When Rb₂Hg(HF₂)F₄ in C2/m is calculated with HSE06, the calculated energy gap is 2.4 eV.
We ran r²SCAN on Sr2Ag6Ga3 in R-3c and found that its calculated energy gap is 0.0 eV.